First-principles data

crystal  space group  system  functional  remark  result
BeIBr  Ima2  -  r2SCAN+D3(BJ)  -  relative permittivity εr (electronic contribution, averaged over directions) 3.250; directionally averaged long-wavelength refractive index 1.803
A15 Mo3Pt  Pm-3n  neutral Pt vacancy, 32-atom cell, Pt-rich  GGA-PBEsol  -  formation enthalpy 3.58 eV
Cd3MgS2Se2(010) slab  Cm, no. 8  t_film = 4.2 Å  GGA-PBEsol  -  mean nearest-neighbour distance 2.453 angstrom; film thickness measured between the outermost atomic centers 2.721 angstrom; closest atom–atom distance 2.386 angstrom
Mo2NbTaO8  P-1, no. 2  -  GGA-PBE  -  DOS within ~0.4 eV of EF 0.339 states/eV per atom; DOS spin polarization near EF 56.08 %; largest atomic spin magnetic moment 2.244 Bohr magnetons
Sn3S2Se4  C2/m  -  SevenNet-0+D3(BJ) (machine-learned potential)  -  average volume per atom 24.1 Å³/atom
rhombohedral Cr2S3  R-3  P substituting for S, 1 in 18  GGA-PBEsol  -  cell spin magnetic moment 0.986 Bohr magnetons; largest atomic spin magnetic moment 2.449 Bohr magnetons
NbTaTi6Si8  Cmmm, no. 65  -  PW91  -  calculated VBM–CBM gap 0.00 eV
GaBAs2(11-20) slab  R3m, no. 160  t_film = 7.4 Å  GGA-PBEsol  -  E_vac − E_CBM 4.44 eV
CdMg5(010) slab  C2/m, no. 12  t_film = 4.8 Å  PET-OMAD-S (machine-learned potential)  -  specific surface energy 0.78 J/m^2
GaInTe2  R-3m, no. 166  neutral missing In atom (VIn), 28-site supercell  PW91  doubtful  DOS within ~0.4 eV of EF 0.330 states/eV per atom
orthorhombic GeS  -  sheet, 1 layer thick  r2SCAN+rVV10  doubtful  electron band mass 0.26 m_e
K2HCl  R-3m, no. 166  -  vdW-DF2  -  calculated min. direct gap 4.217 eV